DFT results

| Crystal | Space group | Case | Functional | Strain normal to the (0001) plane [%] |
|---|---|---|---|---|
| hexagonal WSi2 | P6222 | -4.5% biaxial strain in the (0001) plane | GGA-PBE | 3.447 |